Simulation summary

Within r²SCAN, the (201) Y4C5 surface (#55) is found to have a work function of 2.43 eV.
Within r2SCAN+rVV10, the (010) NbNiTe5 surface (#63) (no spin) is found to have a work function of 4.90 eV.